Calculated properties

| Formula | Space group | Method | Theoretical band gap [eV] |
|---|---|---|---|
| rhombohedral HgCd<sub>3</sub>S<sub>4</sub> | R3m, no. 160 | r²SCANh | 1.44 |